Crystal  Space group  Case  Functional  Result
ordered AlAs0.25Sb0.75(11-20) surface  No. 156  6.4 Å thick film  r2SCAN meta-GGA  CBM depth below vacuum 4.44 eV
MnPdSrGe2  No. 119  neutral Pd vacancy, supercell of 25 atoms  r2SCAN meta-GGA  N(E) within ~0.4 eV of EF 0.452 states/eV per atom; spin polarisation of the electronic states near the Fermi level 15.62 %; total spin magnetic moment of the cell 18.09 Bohr magnetons; largest atomic spin magnetic moment 3.920 Bohr magnetons
PtSTe  No. 8  -  DFT-LDA  N(E) within ~0.4 eV of EF 0.284 states/eV per atom
Sn6Ir4Zr(001) surface  No. 121  9.6 Å thick film  DFT (PBEsol)  N(E) within ~0.2 eV of EF 0.497 states/eV per atom
GST-124  No. 166  P incorporated on the Te sublattice (next to 3 Ge and 3 Te), 1 out of 16  DFT (PBEsol)  N(E) within ~0.4 eV of EF 0.466 states/eV per atom
Ca3Cu8Ga3  P-1  -  r2SCAN meta-GGA  N(E) within ~0.4 eV of EF 0.396 states/eV per atom
Sn4CuNiCa2(010) surface  No. 38  4.4 Å thick film  DFT-LDA  N(E) within ~0.2 eV of EF 0.560 states/eV per atom
TaAsO5  -  (100) thin film, ca. 10 Å thick, in the ordered crystal's own setting, outermost O sites occupied by S  sX-LDA  CBM depth below vacuum 4.98 eV